DFT results

Crystal; Symmetry; Functional; Shear modulus μ [GPa]; Young's modulus [GPa]
Pt8Ni3Co4; I4/mmm; DFT-PBEsol; 116; 302